Simulation summary

We ran TPSS on Pb2CdSeTe2 (C2/m) and found that its electron effective mass m* is 0.22 m_0. We ran r2SCAN on a (1 0 0)-oriented surface of CoBaSi (P4/nmm, No. 129) (9.7 Å thin film) and found that its surface energy is 0.94 J m-2. When Au substituting for Cd (site 2 of 3) in Cd5HgO6 (C2/m) (1 in 15) is calculated with vdW-DF-C09, the near-Fermi-level density of states (DOS, window half-width ≈ 0.4 eV) is 0.084 states/eV per atom. When a (1 1 0)-oriented surface of ordered Ta0.1Nb0.9 (P4/mmm, No. 123) (4.6 Å thin film) is calculated with MACE-MPA-0 (machine-learned potential), the surface energy is 2.03 J m-2. We ran r2SCAN+rVV10 on a neutral Re-on-S antisite (site 2 of 4) in TaNb2ReS8 (Imm2) (24-atom cell, from the pure elements) and found that its ΔEf is 4.68 eV. When a (0 1 0)-oriented surface of Hf2Se3 (P21/m, No. 11) (3.7 Å thin film) is calculated with PBEsol, the WF is 4.37 eV. We ran HSE06 on a neutral vacancy on the palladium sublattice (VPd) (next to 4 La and 8 Pd) in BiPd6La (P4/mmm, No. 123) (cell size N_atoms = 32) and found that its near-Fermi-level density of states (DOS, window half-width ≈ 0.4 eV) is 0.316 states/eV per atom. We ran MS0 on Ru substituting for Ti in Ruddlesden-Popper Sr2TiO4 (I4/mmm) (1 in 5) (remark: doubtful: it includes the strain energy of another functional's geometry) and found that its substitution energy E_sub is 6.75 eV. When a (0 1 0)-oriented surface of BiLuO4 (C2/c, No. 15) (5.5 Å thin film) is calculated with HSE06, the ionization energy is 8.05 eV. We ran LDA on Cd substituting for In in ScZr9In2 (P4/mmm) (1 in 8) (remark: doubtful: it includes the strain energy of another functional's geometry) and found that its substitution energy E_sub is 0.65 eV. When neutral magnesium on the palladium site (MgPd) (site 3 of 4) in InPd9Mg2 (P4/mmm, No. 123) (relative to the pure elements, supercell of 24 atoms) is calculated with HSE06 (remark: doubtful: it includes the strain energy of another functional's geometry), the ΔEf is -1.18 eV. We ran HSE06 on a (1 0 0)-oriented surface of Au3SbBi2 (Cmcm, No. 63) (6.8 Å thin film) (remark: doubtful) and found that its near-Fermi-level density of states (DOS, window half-width ≈ 0.2 eV) is 0.369 states/eV per atom. We ran r2SCAN on a (1 1 0)-oriented surface of ZnCa (Pm-3m, No. 221) (10.2 Å thin film) and found that its surface energy is 0.71 J m-2. When SnAsTe3 (R3m) is calculated with r2SCAN+rVV10+SOC, the near-Fermi-level density of states (DOS, window half-width ≈ 0.2 eV) is 0.453 states/eV per atom. When a molybdenum-on-tungsten substitution (MoW) (15-fold site) in FeW3B3 (Cmcm, No. 63) (sublattice concentration 1/18) is calculated with HSE06, the near-Fermi-level density of states (DOS, window half-width ≈ 0.4 eV) is 0.376 states/eV per atom. We ran mBEEF on Mg2ScTaO6 (R3) and found that its calculated widest band gap in the vicinity of the Fermi level is 4.824 eV and its calculated energy gap between occupied and unoccupied states is 4.824 eV. When the (11-20) surface of Zr4SiC2P (P-6m2) (8.4 Å film) is calculated with HSE06, the calculated electronic band gap is 0.00 eV. When a (1 1 0)-oriented surface of ZnBeTe2 (I-42d, No. 122) (4.1 Å thin film) is calculated with PBEsol, the ionization energy is 5.55 eV. When a neutral vacancy on the zirconium sublattice (VZr) (13-fold site) in RhZr6As2 (P31m, No. 157) (cell size N_atoms = 27) is calculated with mBEEF, the near-Fermi-level density of states (DOS, window half-width ≈ 0.4 eV) is 0.847 states/eV per atom. We ran MACE-MPA-0 (machine-learned potential) on C substituting for N in U2N2Te (I4/mmm) (1 in 10) and found that its substitution energy E_sub is 2.53 eV. We ran r2SCAN on an antimony-on-germanium substitution (SbGe) in ordered Sn0.8Ge0.2Se (I4, No. 79) (sublattice concentration 1/4) and found that its unit cell dimension a is 9.435 angstrom, its cell parameter along the c axis is 6.033 angstrom, its mean dopant-site bond length (CN = 5) is 2.906 angstrom and its volumetric strain based on volume per atom is 0.204 %. We ran r2SCAN on Bi3Sn2Au6Sb (Amm2, No. 38) and found that its calculated density is 12.28 g/cm^3, its mean nearest-neighbor separation is 2.853 angstrom, its unit cell dimension a is 5.791 angstrom, its unit cell dimension b is 5.786 angstrom, its cell parameter along the c axis is 17.49 angstrom and its average distance from Sb to its 6 nearest neighbors is 2.874 angstrom. When Sr3Ag3Zn8 (C2/m) is calculated with r2SCAN+D4, the near-Fermi-level density of states (DOS, window half-width ≈ 0.4 eV) is 0.439 states/eV per atom. We ran MACE-MPA-0 (machine-learned potential) on InLa4Te3 (I4/mmm, No. 139) and found that its formation energy is -1.34 eV atom⁻¹.